DFT results

In2Ga3AlAs6 (space group P1), (001) biaxial strain, ε = -2.4% / r2SCAN / average electron effective mass: 0.06 mₑ
GeSb2STe3, 2D form, uniaxial strain of +1.5% in the sheet plane, transverse to the shortest primitive vector / PBE / average electron effective mass: 0.11 mₑ
MgPbO2 (space group P4mm) / LDA (VWN) / average electron effective mass: 0.58 mₑ
In2GeSiO7 (space group Cm), (001) biaxial strain, ε = +3% / PBEsol / average electron effective mass: 0.29 mₑ